r2SCAN predicts that orthorhombic scandium zirconium nitride (ScZr₂N₃) (Immm, orthorhombic) has a Tc (μ* = 0.10) of 5.7 K and a Tc (μ* = 0.16) of 1.9 K. r2SCAN gives fluorite PaO₂ a Tc (μ* = 0.10) of 0.90 K and a Tc (μ* = 0.16) of 0.00 K. r2SCAN gives rhombohedral zirconium boride (ZrB) (R-3m, rhombohedral) a Tc (μ* = 0.10) of 0.00 K and a Tc (μ* = 0.16) of 0.00 K. r2SCAN gives HfRh4Zn2Al (P4/mmm) a Tc (μ* = 0.10) of 0.00 K and a Tc (μ* = 0.16) of 0.00 K. r2SCAN predicts that pyrite-type SiP₂ (Pa-3, cubic) has a Tc (μ* = 0.10) of 0.00 K and a Tc (μ* = 0.16) of 0.00 K. r2SCAN predicts that ZrRh (Pnma) has a Tc (μ* = 0.10) of 0.00 K and a Tc (μ* = 0.16) of 0.00 K. r2SCAN predicts that trigonal molybdenum carbide (Mo₂C) (P-31m, trigonal) has a Tc (μ* = 0.10) of 18 K and a Tc (μ* = 0.16) of 13 K. r2SCAN gives orthorhombic ordered TiGe₁.₅Si₀.₅ (C222₁, orthorhombic) a Tc (μ* = 0.10) of 0.12 K and a Tc (μ* = 0.16) of 0.00 K. PBEsol + SOC predicts that NiAs-type RhBi (P6₃/mmc, hexagonal) has a Tc (μ* = 0.10) of 5.4 K and a Tc (μ* = 0.16) of 3.4 K. r2SCAN predicts that tetragonal TaSiAs (P4/nmm, tetragonal) has a Tc (μ* = 0.10) of 0.00 K and a Tc (μ* = 0.16) of 0.00 K. r2SCAN gives Mg₂Ni₃Si Laves phase a Tc (μ* = 0.10) of 0.00 K and a Tc (μ* = 0.16) of 0.00 K. r2SCAN predicts that C14 SrMg₂ (P6₃/mmc, hexagonal) has a Tc (μ* = 0.10) of 0.00 K and a Tc (μ* = 0.16) of 0.00 K.